DFT results

Within DFT (r2SCAN), SrZn<sub>2</sub> (No. 74) is found to have a formation energy of -0.2 eV/atom.
Cu3FeS8 (R-3) was studied in DFT (r2SCAN), where its formation energy equals -0.3 eV/atom.